DFT results

TiFe2O5 (C2/c, #15); r²SCAN; average iron spin moment with its induced spin polarisation included 4.75 Bohr magnetons
Nb2CrMg2O8 (C2/c, #15); r²SCAN+U; average chromium spin moment with its induced spin polarisation included 4 Bohr magnetons
Sr2Cu2TeO6Br2 (P21/c); r²SCAN; average copper spin moment with its induced spin polarisation included 0.90 Bohr magnetons
NpNiBaO6 (C2, #5); r²SCAN+U; average nickel spin moment with its induced spin polarisation included 1 Bohr magnetons
CrGaCoO4 (P4_122, #91); r²SCAN; average cobalt spin moment with its induced spin polarisation included 2.94 Bohr magnetons; average chromium spin moment with its induced spin polarisation included 2.94 Bohr magnetons
LiMn3(HSeO3)6(SeO3)2 (R-3); r²SCAN+U; average manganese spin moment with its induced spin polarisation included 4 Bohr magnetons
Sr2CoWO6 (P-1); r²SCAN+U; average cobalt spin moment with its induced spin polarisation included 3 Bohr magnetons
MnCo3N4 (I-42m, #121); r²SCAN; average manganese spin moment with its induced spin polarisation included 1.37 Bohr magnetons
MnAs2F12 (P-1, #2); r²SCAN+U+rVV10; average manganese spin moment with its induced spin polarisation included 5 Bohr magnetons
Fe-1212 (FeCu2YSr2O7) (Ima2, #46); r²SCAN; average copper spin moment with its induced spin polarisation included 0.64 Bohr magnetons; average iron spin moment with its induced spin polarisation included 4.76 Bohr magnetons
VBaSi2O7 (I4/m, #87); r²SCAN+U; average vanadium spin moment with its induced spin polarisation included 1 Bohr magnetons
Na3Eu3AlP4 (P63mc); r²SCAN+U; average europium spin moment with its induced spin polarisation included 6.98 Bohr magnetons
PdCuTeO6 (C2/c, #15); r²SCAN+U; average copper spin moment with its induced spin polarisation included 1 Bohr magnetons
CuTl2Br4 (P4/mmm, #123); r²SCAN+U+rVV10; average copper spin moment with its induced spin polarisation included 1 Bohr magnetons
MnBaO2Se (Cmcm, #63); r²SCAN; average manganese spin moment with its induced spin polarisation included 3 Bohr magnetons
NaMg2VF8 (Cmmm); r²SCAN+U; average vanadium spin moment with its induced spin polarisation included 2 Bohr magnetons